Q: What does HSE06 hybrid DFT give for Cd4PbSe5 (#160)?
A: The theoretical E_g is 1.64 eV.

Task: estimate the DFT (PBEsol) result for CoHfNiSi2 (#66) (-1.2% isotropic strain within the (001) plane).
Answer: theoretical E_g 0.00 eV